crystal; space group; functional; transverse speed of sound in a polycrystal [km/s]; elastic Debye temperature [K]
Ta2TiNb3Pt2; No. 5; MACE-MPA-0 (machine-learned potential); 2.586; 335.0
BaSrCuSi2O7; No. 4; MACE-MPA-0 (machine-learned potential); 2.983; 401.6
Ag2CdSnTeS2Se; No. 8; PET-OMat-S+D3(BJ) (machine-learned potential); 1.486; 166.6
Ti2AgAu3Ga2; No. 99; MACE-MPA-0 (machine-learned potential); 1.407; 183.9